Q: What does r2SCAN give for rhombohedral ordered Hf0.25Zr0.25Ti0.5N [R3m] (at 6 GPa)?
A: The D(E) averaged from about 0.2 eV below to about 0.2 eV above EF is 0.327 states/eV per atom.

Task: estimate the r2SCAN result for monoclinic ordered FePd2Se0.5S1.5 [Cm].
Answer: D(E) averaged from about 0.2 eV below to about 0.2 eV above EF 0.505 states/eV per atom

Task: estimate the PBEsol result for tetragonal VNi2AgS4 [P-42m] (+2% biaxial strain in the (001) plane, other dimensions held) (remark: doubtful: the average over energy may be far from the value at the Fermi level itself, and can even change the other way).
Answer: D(E) averaged from about 0.2 eV below to about 0.2 eV above EF 0.794 states/eV per atom

Q: What does r2SCAN give for rhombohedral AlPt6 [R-3]?
A: The D(E) averaged from about 0.2 eV below to about 0.2 eV above EF is 0.774 states/eV per atom.

Task: estimate the WC result for HfZrSi2 [P4/mmm] (+3% uniaxial strain along [100]).
Answer: D(E) averaged from about 0.2 eV below to about 0.2 eV above EF 0.245 states/eV per atom and average Fermi velocity 3.887 10⁵ m/s

Task: estimate the vdW-DF-C09 result for TaNbNi3 [P4mm].
Answer: D(E) averaged from about 0.2 eV below to about 0.2 eV above EF 0.593 states/eV per atom

Q: What does LDA give for trigonal Sb2NaTe4 [P3m1]?
A: The D(E) averaged from about 0.2 eV below to about 0.2 eV above EF is 0.433 states/eV per atom.

Task: estimate the r²SCAN+SOC result for orthorhombic SnHf2O [Fdd2] (at 4 GPa).
Answer: D(E) averaged from about 0.2 eV below to about 0.2 eV above EF 0.232 states/eV per atom

Task: estimate the r2SCAN result for monoclinic Nb2Se3 [P21/m] (+3% shear strain between [001] and [010]).
Answer: D(E) averaged from about 0.2 eV below to about 0.2 eV above EF 0.462 states/eV per atom, strain energy 2.679 meV atom⁻¹ and shear stress component 1.380 GPa

Q: What does PBEsol give for orthorhombic Co3SrO4 [Cmmm]?
A: The D(E) averaged from about 0.2 eV below to about 0.2 eV above EF is 0.878 states/eV per atom, the near-EF spin polarization is -96.82 %, the GH is 38.28 GPa, the isotropic Young's modulus in the Voigt–Reuss–Hill (VRH) scheme is 101.0 GPa, the largest on-site spin moment is 2.060 μ_B and the isotropic Poisson ratio (VRH) is 0.319.

Task: estimate the optB86b-vdW result for orthorhombic SnCdSSe [Pmm2] (at 8 GPa).
Answer: D(E) averaged from about 0.2 eV below to about 0.2 eV above EF 0.241 states/eV per atom

Q: What does PBEsol give for Heusler GaMnCo2 (+1.2% biaxial strain in the (001) plane)?
A: The D(E) averaged from about 0.2 eV below to about 0.2 eV above EF is 0.583 states/eV per atom, the average Fermi velocity is 1.885 10⁵ m/s, the near-EF spin polarization is 70.16 %, the largest on-site spin moment is 2.638 μ_B, the strain energy is 2.051 meV atom⁻¹ and the direction-averaged in-plane stress σip (positive for tension) is 2.585 GPa.
As measured, unstrained GaMnCo2 (L21, Fm-3m) has an ordered moment of 3 μB (for Mn).